the reaction CH3C(O)CC(CH3)O* → CH3C(O)CC(CH2)O* + H* on Mo(110); rev-vdW-DF2 (remark: not checked against measurements); reaction energy with each species adsorbed separately: -0.19 eV
amidine formation on Ru(101̄5) via Me-amd(ad) + NH₃(ad) → HMe-amd(ad) + NH₂(ad), HMe-amd: N,N'-dimethylacetamidine, Me-amd: N,N'-dimethylacetamidinate; r2SCAN+rVV10//rev-vdW-DF2 (remark: not checked against measurements); reaction energy with each species adsorbed separately: -0.15 eV